DFT results

TASK on r²SCAN geometries predicts that rhombohedral InGaZnO$_4$ (R3m) with V substituting for 11.1% of the In (1.4×10²¹ dopants per cm³) (periodically doped crystal, Ga and Zn segregated by layer, neutral dopants in a C$_s$ configuration, cell held at the pristine r2SCAN size and shape, no spin-orbit interaction) (remark: not checked against measurements; another form is close in energy, and other methods may prefer it; the relaxation didn't fully converge) has a mean energy of the second-lowest minority-spin V d level in the conduction band relative to the VBM of 5.95 eV, a bottom of the second-lowest minority-channel V d state in the conduction band, referenced to the valence band top of 5.46 eV, an E$_{top}$ of the second-lowest minority-spin V-d resonance in the conduction band, relative to the valence-band maximum of 7.16 eV, a filling of the second-lowest minority-channel V d resonance in the conduction band of 0.0 % and a V share of the second-lowest minority-spin V d level in the conduction band of 58 %.